Simulation summary

compound	system	theory	remark	result
silanol-terminated SiO$_2$ (α-cristobalite, (101) face) with 4.9 single ≡Si–OH sites per nm²	N atom (in C4H15HfN2O3Si; bonded to 2 C and Si) of the adsorbed product of the step Hf-O-H* + SiH(NMe2)3 → Hf-O-SiH(NMe2)2* + HNMe2 (earlier: HfCl4 binds at O-H and loses Cl as HCl, then H2O replaces the grafted group's Cl with OH, releasing HCl (three times)), surface concentration Γ = 0.61 nm⁻²	r2SCAN+rVV10	the product may have lower forms	d_N-C 1.45 Å; d_N-Si 1.69 Å; height relative to the topmost heavy atom of the surface before adsorption 2.5 Å
one In atom on free-standing monolayer 1H-TaS2 with one Ta vacancy	where it lands, in a periodic sheet of 47 atoms	rev-vdW-DF2	-	work function on the adatom side of the sheet 5.36 eV
GaAs	$\mathrm{Mo_{i}}$	HSE06	a lower state may be missing; spin-orbit coupling matters here, and is left out; less sure for a partly filled d or f shell; this method missed its lab check	(2+/+) level relative to the valence band maximum 0.36 eV; (2+/+) level's depth below the conduction band minimum 1.00 eV; (+/0) level relative to the valence band maximum 0.83 eV; donor ionization energy (+/0) 0.53 eV
a-In$_2$O$_3$	O atom (bonded to 4 In; 3.13 Å from the defect) (the lower in shift of 2 such) at an O vacancy holding two H (charge 0; as two H on metals; the missing O was bonded to 4 In; nearest metals In at 1.8 Å, In at 2.4 Å, In at 2.5 Å, In at 3.1 Å and In at 3.7 Å)	r2SCAN	not checked against measurements; a learned potential made the glass; with the core hole its sign may differ	O 1s BE shift (initial state only) vs. mean O BE of the defect-free film -0.41 eV; initial-state O 1s core-level binding energy shift relative to the same atom in the defect-free structure -0.21 eV
a single Mo adatom on Ta(110) under 3% of biaxial tension	-	transition-state theory on PBEsol with r2SCAN+rVV10's prefactor	not checked against measurements	single-path hopping rate in the most favorable direction at 25 °C 0.52 s⁻¹; single-path hopping rate in the most favorable direction at 100 °C 200 s⁻¹; single-path hopping rate in the most favorable direction at 250 °C 180000 s⁻¹; single-path hopping rate in the most favorable direction at 400 °C 7.8e+06 s⁻¹
Ru at the Cu(001)/TiN(001) coincidence interface	solute at the most open of the Cu sites, 0.83 nm² of interface per solute, matching 13:9 surface unit cells, rotated 33.7°, TiN at 1.5% and 1.5% strain	r2SCAN	not checked against measurements; an idealized interface, with no sites tried inside the TiN	segregation energy relative to a substitutional site in bulk Cu (negative = favorable segregation) -0.40 eV
bare (111)-oriented rhodium surface	surface Rh atom (bonded to 9 Rh, and to W of the adsorbate; 0.1 Å above the adsorbate-free surface's top heavy atom) beside intact adsorbed WF6, surface concentration Γ = 1.01 nm⁻²	r2SCAN ΔSCF on r2SCAN+rVV10 geometries	its lab check passed, but had no case like this	E$_B$(Rh 3d5/2) (E$_F$ = 0, calibrated to one experimental line) 307.31 eV; Rh 3d5/2 BE shift from the substrate signal 0.09 eV; Rh 3d5/2 XPS shift due to initial-state effects, measured from the substrate's own peak -0.42 eV; core-hole screening contribution to the Rh 3d5/2 BE shift relative to the substrate signal 0.51 eV
W (110), bare	reaction Hf(MeCp)2Me(OMe) → Hf(MeCp)2(OMe)* + Me* (Hf(MeCp)2Me(OMe) = methoxo(methyl)bis(methylcyclopentadienyl)hafnium) at a full inhibitor layer of ethanol (bound by EtOH → C2H5O* + ½ H2; 6.7 per nm²), less one molecule per cell,, 10 Pa gas pressure, 1.48 nm² cell	transition-state theory on r2SCAN+rVV10	not checked against measurements; a product has no bond to the surface, and might desorb; an unconfirmed saddle; the reference layer relaxed to a lower form; with estimated vibrations	log10 of the net rate per site in s⁻¹ at 150 °C, for this reaction in the absence of competing ones -21.9; log10 of the net rate per site in s⁻¹ at 250 °C, for this reaction in the absence of competing ones -18.7; log10 of the net rate per site in s⁻¹ at 350 °C, for this reaction in the absence of competing ones -16.7